DFT (PBEsol) gives the band of the O-H stretch of hydrogen-bonded OH bonded to Si (one mode per cell) at the reacting site before the step O-HfCl(OH)2* + H2O → O-Hf(OH)3* + HCl (earlier: HfCl4 binds at O-H and loses Cl as HCl, then H2O replaces the grafted group's Cl with OH, releasing HCl (twice)) on α-cristobalite SiO2(101) with a single-silanol density of 4.9 nm⁻² (1.6 nm² cell) a bond length averaged over the stretching bonds of 1.002 Å.

rev-vdW-DF2 gives Si2H6* → SiH3SiH2* + H* on Si-terminated PtSi(011) (b < a < c) with 6.3 Cl nm⁻² preadsorbed (1.58 nm² cell) (remark: this method missed its lab check on clean surfaces' barriers; the surface itself rearranges) an ETS − E(separately adsorbed products) of 0.34 eV.

HSE06 ΔSCF on r²SCAN+rVV10 geometries predicts that a surface Hf atom (bonded to 5 O and H, and to C of the adsorbate; 0.8 Å below the adsorbate-free surface's top heavy atom) beside intact adsorbed GaMe3 on bare monoclinic HfO2(001) (coverage 0.95 per nm²) (remark: its lab check passed, but had no case like this; the surface is metastable, as it has a lower form; its calibration, in a metal, may not carry over; less sure for a transition metal in a compound) has a Hf 4f7/2 core-level binding energy (CLBE, from the surface's pre-adsorption vacuum level, aligned to one measured peak) of 22.15 eV.

r²SCAN with HSE06 band edges predicts that Fe_Al in ordered In0.125Al0.875N (space group Cm, No. 8) (an ordered alloy, on the 2a site with 4 N neighbours at a mean 1.91 Å, with chemical potentials relative to the elements of -0.11 eV for Fe and -3.06 eV for Al) (remark: the defect may not keep this charge in a larger cell; an unsure finite-size correction; not checked against measurements) has a ΔEf(q = +3) with the Fermi energy at the VBM of -0.26 eV.

a mean-field microkinetic model on rev-vdW-DF2 (worse than guessing on published processes) predicts that thermal atomic layer deposition of Rh on Rh(100) using CpRh(CO)2 and O3 (doses: 10 Pa for 2 s then 100 Pa for 10 s, with 5 s purges) (remark: this model missed its lab check; the precursor already loosens a ligand as it lands; the model has no sink for the precursor's carbon, so any that stays limits growth; saturation is unsure, as dense layers rebuild the surface; self-limited growth) has a net Rh atom uptake per ALD cycle at 200 °C of 4.6 atoms/nm², a net Rh atom uptake per ALD cycle at 300 °C of 4.2 atoms/nm² and a net Rh atom uptake per ALD cycle at 400 °C of 3.5 atoms/nm².

ωB97X-D3(BJ) predicts that the product complex of the gas-phase protolysis Ta(N(CH3)2)5 + HI → Ta(N(CH3)2)4I + HN(CH3)2 (singlet) has a r(Ta–N) of the scissile bond of 2.45 Å, a MBO of the Ta–N bond that breaks in the reaction of 0.31, a r(H–I) of the scissile bond of 2.72 Å, a MBO of the H–I bond that breaks in the reaction of 0.03, a d(Ta–I) for the bond formed by the reaction of 2.89 Å and a Mayer bond order of the Ta–I bond formed in the reaction of 0.92.

hybrid DFT (HSE06) gives the Ti_Al–Hf_Al center in aluminum nitride (charge -1, spin 3/2, about C1 symmetry, nucleus: Al with 4 N at 1.80 to 1.91 Å, 3.2 Å from the atom with the most spin) (remark: the ground state is unsure; the isotropic part lacks core polarization) an a_iso(²⁷Al) of 17.2 MHz and a b(²⁷Al) = (A∥ − A_iso)/2 of 1.03 MHz.

DD-RSH-CAM gives Sb on Mg's site in MgZnSe2 (space group P-4m2) (an ordered alloy) an E(0/-) - E_VBM of 3.15 eV and an E_CBM - E(0/-) of 0.61 eV.

RPBE ΔSCF on r²SCAN+rVV10 geometries gives a C atom (in C11H10Co2O5; bonded to 2 C and 2 Co) of the adsorbed product of the step CCTBA → CO* + C11H10Co2O5* (CCTBA dissociates at its Co-C bond) on clean (0001) surface of cobalt (coverage 1.19 per nm²) (remark: its lab check passed, but had no case like this; the product may have lower forms) a C 1s core-level binding energy (CLBE, Fermi-level reference, aligned to one measured peak) of 283.65 eV.

RPBE on r²SCAN geometries gives Zn solute in niobium (space group Im-3m, No. 229) (remark: the same calculation in r2SCAN missed its lab check) an activation energy for interstitial diffusion at equilibrium, referenced to the most stable site of 3.09 eV.

DD-PBE0 on HSE06 geometries predicts that the Cd_Ga–Al_Ga center in gallium nitride (charge 0, spin 1/2, about Cs symmetry, nucleus: Cd with 4 N at 2.14 to 2.26 Å, part of the defect, 2.26 Å from the atom with the most spin) (remark: the isotropic part lacks core polarization) has an A_iso(¹¹¹Cd) of 365 MHz and an anisotropic ¹¹¹Cd hyperfine coupling constant b (A∥ = a + 2b) of -44.5 MHz.

r²SCAN molecular dynamics predicts that the recoil ejection of O from the surface of fluorinated bixbyite In2O3(111), with 10.1 F per nm² (kick along the outward normal to the O atom, which has 3 O-In bonds to the surface and lies 1.27 Å below the highest atom, 1.78 nm² cell at 0 K) (remark: not checked against measurements) has a minimum recoil energy for ejection of 7.01 eV and a threshold recoil energy normalized to the frozen-atom removal energy of 1.08.

HSE06 on r²SCAN geometries gives an H atom (of a hydroxyl; nearest O at 0.965 and 2.26 Å; its O has Ga at 1.95 Å (which has 5 O), Ga at 2.18 Å (5 O)) at interstitial H (charge -1; as a hydroxyl; nearest metals Ga at 2.6 Å, Ga at 2.7 Å, Ga at 2.8 Å, Ga at 2.9 Å and Ga at 3.0 Å) in amorphous In-Ga-O with In:Ga = 1:5 (remark: such values missed their lab check, which had only other elements; a learned potential made the glass; metals trap two of the electrons, and in HSE06 such forms are almost never as stable as charge +1; includes a lasting rearrangement of the glass) a ²H NMR quadrupolar coupling parameter C_Q of 0.298 MHz and an electric field gradient asymmetry parameter of 0.03.

PBE0-D3(BJ)//ωB97X-D3(BJ) gives the gas-phase oxidative addition Rh(MeCp) + PH3 → RhH(MeCp)(PH2) (remark: the same calculation in ωB97M-V missed its lab check on activation energies) a ΔHTS (T = 298 K, triplet, step 2/2, rel. to separated reactants) of -133.5 kJ mol⁻¹.

r²SCAN ΔSCF on r²SCAN+rVV10 geometries predicts that a surface Mg atom (bonded to 5 O, and to F of the adsorbate; 2.2 Å below the adsorbate-free surface's top heavy atom; one of 2 alike) beside reacted hexafluorobutadiene (split into C4F5 (on Mg and O) and F (on Mg)) on clean MgO(100) slab (coverage 0.71 per nm²) (remark: its lab check passed, but had no case like this; other products may be lower) has a Mg 2p3/2 binding energy shift relative to the substrate peak of 0.40 eV, an initial-state part of BE(Mg 2p3/2) − BE(substrate Mg 2p3/2) of 0.34 eV and a final-state (screening) contribution to the Mg 2p3/2 binding energy shift from the substrate line of 0.06 eV.

DFT (r2SCAN) predicts that the C_Si–C_Si center in 4H-silicon carbide (in its lowest form at each charge) (remark: the pair may not be bound; not checked against measurements) has an algebraically smallest eigenvalue of Pij, the elastic dipole tensor, in the 0 charge state (positive if the crystal expands) of -28.2 eV, a median of the three elastic dipole tensor eigenvalues for the defect with charge 0 (positive when the crystal tends to expand) of -27.2 eV and an elastic dipole tensor, max. principal value (q = 0, > 0 for expansion) of -26.2 eV.

r²SCAN+rVV10//rev-vdW-DF2 gives the reaction CH3* → CH2* + H* on Ni-terminated δ-Ni2Si(100) (axes b < a < c) precovered with 7.6 CH3 per nm² (1.05 nm² cell) (remark: not checked against measurements; the layer rearranges into a higher form than its reference, and a lower one may exist; the search may have missed a lower arrangement of the layer) a reaction energy with each species adsorbed separately of 0.26 eV.

HSE06 on r²SCAN geometries gives a Zn atom (bonded to 5 O; 3.48 Å from the defect) at an O vacancy with one H 2.5 Å away (charge -1; as H on metal; the missing O was bonded to 1 In and 3 Zn; the metals nearest to the vacant site are Zn at 1.5 Å, Zn at 1.7 Å, In at 2.1 Å, Zn at 2.1 Å and Zn at 3.1 Å) in amorphous In-Zn-O with In:Zn = 1:3 (remark: such values missed their lab check; a learned potential made the glass; it may ionize in a larger cell; metals trap two of the electrons, and in HSE06 such forms are almost never as stable as charge +1; the sign means little, as η is near 1) a ⁶⁷Zn NMR quadrupolar coupling parameter C_Q of -14.5 MHz.

LAK on r²SCAN geometries predicts that an In atom (neighbours O at 2.13, 2.14 and 2.32 Å; H at 2.38 Å; nearest metal Zn at 2.97 Å; 2.38 Å from the defect) with the most spin in its sphere at an O vacancy holding one H (charge 0; as H on metal; the missing O was bonded to 2 In and 1 Ga; nearest metals Ga at 1.8 Å, In at 2.4 Å, In at 2.5 Å, Ga at 3.1 Å and Zn at 3.2 Å) in amorphous 3:1:2 indium-gallium-zinc oxide (remark: a learned potential made the glass; it may ionize in a larger cell; this form is never the stable one in HSE06) has an integrated s spin density within the atom's PAW sphere of 0.229 electrons, an on-site p spin magnetisation within the PAW radius of 0.072 electrons and a d-projected spin population within the atomic PAW sphere of -0.005 electrons.

r²SCAN+rVV10 predicts that a surface Ge atom (bonded to O and 2 Ge, and to F of the adsorbate; 1.7 Å below the adsorbate-free surface's top heavy atom) beside reacted ClF3 (split into ClF (with no bond to the surface) and 2 × F (on Ge)) on Ge(100)-(2×1), with one OH and one H on each dimer, and every OH on the same side of the row (coverage 0.78 per nm²) (remark: other products may be lower) has a r(Ge-O) of 1.77 Å, a Ge-Ge bond length (min) of 2.42 Å, a maximum bond distance r_max(Ge–Ge) of 2.43 Å and a Ge(surface)-F(adsorbate) bond distance of 1.80 Å.

rev-vdW-DF2 predicts that SiH2I2(ad) → SiH2I(ad) + I(ad) on Co/Si-terminated CoSi(100) precovered with 8.5 × 10¹⁴ Cl atoms/cm² (1.17 nm² cell) (remark: not checked against measurements; the surface itself rearranges; it may split as it lands; the layer rearranges into a higher form than its reference, and a lower one may exist) has a reaction energy with each species adsorbed separately of 1.18 eV.

HISS predicts that a normal Si-N bond near the interface of a nitrided SiO2 layer on the polar faces of 4H-SiC (0.3 Å into the amorphous SiO2 from interface 1, the Si face, (0001), of 4H-SiC against nitrided SiO2, total charge 0, reaction: Si-N + NH3 → Si-NH2 + H-N) (remark: one path at one site in one model; more than one step, with one saddle converged; not checked against measurements) has a forward barrier height of 3.36 eV and an energy of the transition state relative to the final state of 0.91 eV.

rev-vdW-DF2//r²SCAN+rVV10 predicts that the etch step (*N)2(*NH)SiH + HF(g) + NH3(g) → (*N)2(*NH)SiF + H2(g) + NH3(g) (HF replacing H, with NH3 as the proton's relay) on β-Si3N4(0001) with 6.0 Si-H and 6.0 NH per nm² (1.50 nm² cell) (remark: not checked against measurements) has a total adsorption energy of the two co-adsorbed reactants (negative for exothermic adsorption) of -1.12 eV, a reaction energy from separated reactants to separated products of -1.49 eV, a ΔE (separated reactants → adsorbed products) of -1.83 eV and a ΔE for desorbing both volatile reaction products of 0.34 eV.

rev-vdW-DF2 predicts that CH3CH2CH2C adsorbed on Ir(100) has a shortest C–Ir bond length between adsorbate and surface of 2.16 Å and a d_max(C-C) within the adsorbate of 1.54 Å.